{"compound": "bare (110)-oriented Mo", "system": "band of the C-H stretch of CH2 bonded to three Mo (the lower in wavenumber of 2 such; one mode per cell) at the reacting site after the step Me* → CH2* + H* (earlier: Me is adsorbed alone), in-plane cell area of 1.1 nm²", "method": "rev-vdW-DF2", "remark": "the product may have lower forms", "mean length of the stretching bonds [Å]": 1.159}
{"compound": "(2×1)-O on W(110), 0.5 ML, threefold hollow adsorption", "system": "band of the W-O stretch of O bonded to Hf and three W (the 2nd highest in wavenumber of 3 such; one mode per cell) at the reacting site after the step HfCl4 → HfCl3* + Cl*, in-plane cell area of 1.1 nm²", "method": "rev-vdW-DF2", "remark": "the product may have lower forms", "mean length of the stretching bonds [Å]": 2.092}
{"compound": "amorphous SiO2 with 4.1 OH per nm²", "system": "band of the Si-O stretch of OH bonded to Si (the higher in wavenumber of 2 such; 2 modes per cell) at the reacting site before the step O-H* + O-Hf(C5H5)(NMe2)2* → (O)2Hf(C5H5)(NMe2)* + HNMe2 (earlier: HfCp(NMe2)3 binds at O-H and loses NMe2 as HNMe2), 1.5 nm² cell", "method": "rev-vdW-DF2", "remark": "one small patch, and a learned potential made the glass", "mean length of the stretching bonds [Å]": 1.613}
{"compound": "amorphous InGaZnO4 with 6.9 OH per nm²", "system": "band of the antisymmetric Mo-O stretch of O bonded to Ga and Mo (mixed with the Ga-O stretch of O bonded to Ga and Mo; one mode per cell) at the reacting site after the step O-H* + O-MoO2Cl* → (O)2MoO2* + HCl (earlier: MoO2Cl2 binds at O-H and loses Cl as HCl), 1.2 nm² cell", "method": "r2SCAN+rVV10", "remark": "one small patch, and a learned potential made the glass; the product may have lower forms", "mean length of the stretching bonds [Å]": 1.848, "Cartesian force constant between the bond's two atoms (along the bond) [eV/Å²]": 24.6, "share of the named motion in the band [%]": 73}
{"compound": "NH2/H-terminated Si(100)-(2×1) (one of each per dimer, all NH2 on the same side of the dimer row)", "system": "band of the Mo-Cl stretch of Cl bonded to Mo (mixed with the wag of NH2 bonded to Si; motion of the slab's own bonds; 2 modes per cell) at the reacting site after the step N-H* + MoO2Cl2 → N-MoO2Cl* + HCl, in-plane cell area of 1.2 nm²", "method": "r2SCAN+rVV10", "remark": "the product may have lower forms", "mean length of the stretching bonds [Å]": 2.282, "Cartesian force constant between the bond's two atoms (along the bond) [eV/Å²]": 14.8, "share of the named motion in the band [%]": 36}
{"compound": "bare (111)-oriented Rh", "system": "band of the O-H stretch of OH bonded to three Rh (one mode per cell) at the reacting site after the step H2O → OH* + H* (H2O dissociates at a bond to H), in-plane cell area of 1.0 nm²", "method": "rev-vdW-DF2", "remark": "the product may have lower forms", "mean length of the stretching bonds [Å]": 0.975}
{"compound": "hydrogen-terminated germanium (100)-(2×1) with one hydrogen atom at each end of every dimer", "system": "band of the antisymmetric Hf-N stretch of N bonded to two C and Hf (mixed with the N-C stretch of CH2 bonded to C and N; one mode per cell) at the reacting site after the step Ge-H* + Hf(NEtMe)4 → Ge-Hf(NEtMe)3* + HNEtMe, in-plane cell area of 1.3 nm²", "method": "r2SCAN+rVV10", "remark": "the product may have lower forms", "mean length of the stretching bonds [Å]": 2.006, "Cartesian force constant between the bond's two atoms (along the bond) [eV/Å²]": 19.9, "share of the named motion in the band [%]": 39}
{"compound": "bare (111)-oriented Ir", "system": "band of the antisymmetric Ir-N stretch of NH2 bonded to two Ir (2 modes per cell) at the reacting site after the step N2H4 → NH2* + NH2* (N2H4 dissociates at its N-N bond), in-plane cell area of 1.0 nm²", "method": "DFT (PBEsol)", "remark": "the product may have lower forms", "mean length of the stretching bonds [Å]": 2.081}